Bi₂Sb₃P₃ in C2/m by r²SCAN+rVV10 -> formation energy 0.07 eV per atom
AgCrO₄ in P4/n by r²SCAN+U -> formation energy -1.10 eV per atom